Computed values

Compound	Space group	Case	Method	Remark	E_form [eV]
Ni9In2Sb	#123	Vac_{In}×, 48-atom supercell, referenced to the pure elements	SOGGA	doubtful: it includes the strain energy of another functional's geometry	3.51
Cu14ZnGe	Amm2	neutral Cu vacancy (site 1 of 7), 48-atom cell, from the pure elements	DFT-PBEsol	-	1.32
Ba2PtPdGa6	R-3m	neutral Pd vacancy, 40-atom cell, from the pure elements	PET-OMAD-S (machine-learned potential)	-	1.47
AuAlS2	R-3m	neutral S vacancy, 64-atom cell, from the pure elements	DFT-PBEsol	-	2.10